Simulation summary

r2SCAN run on V_Ga near the interface of pseudomorphic In₀.₅Ga₀.₅As on InP(001), 8.1 Å inside the In₀.₅Ga₀.₅As layer from interface no. 1, 4-fold As coordination (remark: one site in one model; the defect moves or rebonds away from this site; not converged with the cell's size; a broken-symmetry spin state; the same calculation in HSE06 missed its lab check) finished: effective correlation energy U (negative for negative-U behavior), charge state 0 = -0.48 eV
TASK run on interstitial H near the interface of SiO2 on the polar faces of Al0.25Ga0.75N, 3.4 Å into the Al0.25Ga0.75N from interface 1, the metal face, (0001), of Al0.25Ga0.75N against SiO2, bonded to 1 N at charge +1, bonded to 2 Al + 1 Ga at charge -1 (remark: one site in one model; the H stays a proton, with its electrons on the stack's own atoms; its depth differs with its charge; the same calculation in HSE06 missed its lab check) finished: effective correlation energy U (negative for negative-U behavior), charge state 0 = -1.76 eV
TASK run on W vacancy near the amorphous HfO₂/monolayer WSe₂ interface, distance 3.2 Å from interface 1 into the WSe₂ monolayer, site bonded to 6 Se atoms (remark: one site in one model; the carrier is trapped on other atoms nearby; the defect moves or rebonds away from this site; the same calculation in HSE06 missed its lab check) finished: effective correlation energy U (negative for negative-U behavior), charge state +1 = 0.52 eV, effective correlation energy U (negative for negative-U behavior), charge state 0 = -1.05 eV, effective correlation energy U (negative for negative-U behavior), charge state -1 = 1.05 eV
HSE06 run on V_Ga near the interface of pseudomorphic Al₀.₅Ga₀.₅N on GaN(0001), in GaN, 1.0 Å from interface 1 (GaN (0001), Ga face, against Al₀.₅Ga₀.₅N), 4 N neighbours (remark: one site in one model; the defect moves or rebonds away from this site; includes a wider rearrangement of the stack; a broken-symmetry spin state; this method missed its lab check) finished: effective correlation energy U (negative for negative-U behavior), charge state +2 = -0.09 eV
HSE06 run on oxygen vacancy near the a-La₂O₃/a-SiO₂ interface, site with 1 La and 2 Si neighbors in amorphous SiO₂, 1.5 Å away from interface 2 (remark: one site in one model; includes a wider rearrangement of the stack; not converged with the cell's size; this method missed its lab check) finished: effective correlation energy U (negative for negative-U behavior), charge state +1 = 0.20 eV
HISS run on substitutional Cu on an Ga site near the amorphous Al₂O₃/amorphous InGa₃Zn₂O₈ interface, interface 1, depth 0.4 Å into a-InGa₃Zn₂O₈, 4 oxygen neighbors (remark: one site in one model; includes a wider rearrangement of the stack; involves a charge at which the stack's own anions bond to each other; not converged with the cell's size; an unsure charge correction; a broken-symmetry spin state; its depth differs with its charge) finished: effective correlation energy U (negative for negative-U behavior), charge state +3 = -3.02 eV
r2SCAN run on interstitial H near the interface of nitrided SiO2 on 4H-SiC(11-20), 3.7 Å into the 4H-SiC from interface 1, bonded to 1 C + 1 Si at charge +1, bonded to 3 Si at charge -1 (remark: one site in one model; the same calculation in HSE06 missed its lab check) finished: effective correlation energy U (negative for negative-U behavior), charge state 0 = -1.06 eV
r2SCAN run on As substituting for Al near the interface of Al₂O₃ with the cation-terminated In₀.₅Ga₀.₅As(001) surface, 5.8 Å into the amorphous Al2O3 from interface 1, the upper cation-terminated (001) face of In0.5Ga0.5As against Al2O3, at a site bonded to 5 O (remark: one site in one model; includes a wider rearrangement of the stack; not converged with the cell's size; the same calculation in HSE06 missed its lab check) finished: effective correlation energy U (negative for negative-U behavior), charge state +1 = -1.83 eV